CaPt(PO4)2 (space group P-3)
functional: r2SCAN
mean Bader charge on calcium atoms: 1.71 e
mean Bader charge on platinum atoms: 1.82 e
mean Bader charge on phosphorus atoms: 3.86 e
mean Bader charge on oxygen atoms: -1.41 e

CaRb2Cl3F (space group Immm)
functional: r2SCAN+rVV10
mean Bader charge on rubidium atoms: 0.87 e
mean Bader charge on calcium atoms: 1.61 e
mean Bader charge on chlorine atoms: -0.83 e
mean Bader charge on fluorine atoms: -0.85 e

PuSc2Ag2S6 (space group C2/m)
functional: r2SCAN
mean Bader charge on silver atoms: 0.48 e
mean Bader charge on scandium atoms: 1.88 e
mean Bader charge on plutonium atoms: 1.92 e
mean Bader charge on sulfur atoms: -1.11 e

LaAl4 (space group I4/mmm)
functional: r2SCAN
mean Bader charge on lanthanum atoms: 1.33 e
mean Bader charge on aluminum atoms: -0.33 e

La4AlSi3 (space group Pmm2)
functional: r2SCAN
mean Bader charge on lanthanum atoms: 1.20 e
mean Bader charge on aluminum atoms: -0.19 e
mean Bader charge on silicon atoms: -1.53 e

Pt6RhCo5 (space group Immm)
functional: r2SCAN
mean Bader charge on cobalt atoms: 0.62 e
mean Bader charge on rhodium atoms: 0.05 e
mean Bader charge on platinum atoms: -0.52 e

Gd5Ge3C (space group P63/mcm)
functional: r2SCAN
mean Bader charge on gadolinium atoms: 1.48 e
mean Bader charge on germanium atoms: -1.80 e
mean Bader charge on carbon atoms: -1.98 e

BiBa3I3 (space group Pm-3m)
functional: r2SCAN+rVV10
mean Bader charge on barium atoms: 1.40 e
mean Bader charge on bismuth atoms: -1.82 e
mean Bader charge on iodine atoms: -0.80 e

Cr3BaCsF12 (space group C2/c)
functional: r2SCAN+U
mean Bader charge on cesium atoms: 0.95 e
mean Bader charge on barium atoms: 1.77 e
mean Bader charge on chromium atoms: 2.07 e
mean Bader charge on fluorine atoms: -0.75 e

VSrH2O (space group I4/mcm)
functional: r2SCAN
mean Bader charge on strontium atoms: 1.51 e
mean Bader charge on vanadium atoms: 1.30 e
mean Bader charge on oxygen atoms: -1.46 e
mean Bader charge on hydrogen atoms: -0.68 e

PtZr4 (space group I4/m)
functional: r2SCAN
mean Bader charge on zirconium atoms: 0.53 e
mean Bader charge on platinum atoms: -2.12 e

IrRa5Br5 (space group C2/m)
functional: r2SCAN+rVV10
mean Bader charge on radium atoms: 1.35 e
mean Bader charge on iridium atoms: -2.45 e
mean Bader charge on bromine atoms: -0.86 e